Formula & Space group & Case & Functional & Ionization energy [eV] \\
\hline
1T-PtSe$_2$ & #164 & 2D form, 1-layer-thick film & LDA & 5.89 \\
Pb$_5$Se$_4$Te & #12 & (1 0 0) surface, d$_{slab}$ = 12.6 Å & r2SCAN & 4.70 \\